At the HISS level, a neutral missing chromium atom (v_Cr) in TiTaCr4 (F-43m) (24 atoms per supercell) shows an average DOS within approximately ±0.4 eV of the Fermi level of 0.487 states/eV per atom.

At the DFT-r2SCAN level, AgHg2GaS4 (I-42m) shows a volume per atom of 23.8 A^3/atom.